{"compound": "bare RuAl(110)", "system": "ordered monolayer of the thiol C6HF5S (R-SH → RS* + ½ H2, R = pentafluorophenyl), 3.99 molecules per nm², 2 per cell", "method": "optB88-vdW on rev-vdW-DF2 geometries", "remark": "not checked against measurements; r2SCAN+rVV10's magnetism here may be an artefact; noisy by about 0.05 eV", "bare-substrate work function [eV]": 4.92}
{"compound": "a-GaZnO (Ga:Zn = 5:1)", "system": "O atom (bonded to 3 Ga at 1.85 to 2.02 Å), defect-free, melt-quenched sample 3", "method": "LAK on r²SCAN geometries", "remark": "such values missed their lab check; a learned potential made the glass", "nuclear quadrupole coupling constant C_Q of ¹⁷O [MHz]": 4.63}